With r²SCAN, we obtain for neutral O in an interstitial position in ZnMg$_3$Ba$_2$ in R$\bar{3}$m (24-site supercell) a displacement d$_{max}$ of the most displaced host atom of 0.653 Å. Calculations on neutral N in an interstitial position in PtTi$_2$ in I4/mmm (27-site supercell) with r²SCAN yield a displacement d$_{max}$ of the most displaced host atom of 0.425 Å. With GGA-PBEsol, we obtain for neutral He in an interstitial position in VRb$_2$Br$_6$ in Fm$\bar{3}$m (36-site supercell) a displacement d$_{max}$ of the most displaced host atom of 0.024 Å. With r²SCAN, we obtain for a neutral In interstitial in HfZr6In in P-6m2 (24-atom cell) a displacement d$_{max}$ of the most displaced host atom of 1.921 Å. With r²SCAN, we obtain for a neutral La interstitial in Al$_4$Au$_3$La$_2$Ge in P$\bar{4}$m2 (30-site supercell) a displacement d$_{max}$ of the most displaced host atom of 2.352 Å. Calculations on neutral H in an interstitial position in Sn$_2$La$_6$Te$_3$S in P$\bar{1}$ (36-site supercell) with r²SCAN yield a displacement d$_{max}$ of the most displaced host atom of 0.175 Å. Calculations on neutral C in an interstitial position in Bi$_2$ZnSr in I4/mmm (32-site supercell) with r²SCAN yield a displacement d$_{max}$ of the most displaced host atom of 0.337 Å. With r²SCAN, we obtain for a neutral Ca interstitial in Zn$_4$Ag$_8$Ca in C2/m (26-site supercell) a displacement d$_{max}$ of the most displaced host atom of 2.523 Å. Calculations on a neutral P interstitial in Nb$_6$Ta$_2$AsP$_7$ in Amm2 (32-site supercell) with r²SCAN yield a displacement d$_{max}$ of the most displaced host atom of 0.296 Å. With r²SCAN, we obtain for a neutral Li interstitial in BaLaNO in R3m (28-atom cell) a displacement d$_{max}$ of the most displaced host atom of 0.381 Å. Calculations on a neutral Mg interstitial in Mg5Zn2In in Fmmm (32-atom cell) with r²SCAN (remark: doubtful: the cell, or its vacuum, may be too small for this result) yield a displacement d$_{max}$ of the most displaced host atom of 1.639 Å. With r²SCAN, we obtain for neutral H in an interstitial position in CoSrSeO$_6$ in P312 (27-site supercell) a displacement d$_{max}$ of the most displaced host atom of 0.256 Å. Calculations on neutral H in an interstitial position in Mo$_3$Nb$_2$ in P4/mmm (40-site supercell) with r²SCAN yield a displacement d$_{max}$ of the most displaced host atom of 0.072 Å. With r²SCAN, we obtain for neutral B in an interstitial position in In$_7$AuSr$_2$ in P4mm (30-site supercell) a displacement d$_{max}$ of the most displaced host atom of 1.212 Å. With r²SCAN, we obtain for neutral H in an interstitial position in xenotime-type ScAsO$_4$ (36-site supercell) a displacement d$_{max}$ of the most displaced host atom of 0.555 Å. Calculations on a neutral C interstitial in TaRhP in P31m (27-atom cell) with r²SCAN yield a displacement d$_{max}$ of the most displaced host atom of 0.258 Å. Calculations on a neutral O interstitial in Li4ZnN2 in R-3m (28-atom cell) with r²SCAN yield a displacement d$_{max}$ of the most displaced host atom of 0.509 Å. With r²SCAN, we obtain for a neutral C interstitial in Ba3Ta2O7 in I4/mmm (24-atom cell) a displacement d$_{max}$ of the most displaced host atom of 1.558 Å. Calculations on a neutral Ba interstitial in BaZnIn6 in P4/mmm (32-atom cell) with r²SCAN yield a displacement d$_{max}$ of the most displaced host atom of 0.214 Å. With r²SCAN, we obtain for neutral H in an interstitial position in AlAu$_2$ in I4$_1$/amd (30-site supercell) a displacement d$_{max}$ of the most displaced host atom of 0.099 Å. With r²SCAN, we obtain for neutral He in an interstitial position in PdTa$_5$ in P4/mmm (24-site supercell) a displacement d$_{max}$ of the most displaced host atom of 0.311 Å. With r²SCAN, we obtain for a neutral N vacancy in YTiNO2 in I212121 (40-atom cell) a displacement d$_{max}$ of the most displaced host atom of 0.130 Å. With r²SCAN, we obtain for a neutral O interstitial in SrPO$_3$F in P2$_1$/c (24-site supercell) a displacement d$_{max}$ of the most displaced host atom of 0.695 Å. Calculations on a neutral Cl interstitial in MgMnBi2S4Cl2 in C2/m (30-atom cell) with r²SCAN (remark: not the ground state) yield a displacement d$_{max}$ of the most displaced host atom of 0.784 Å.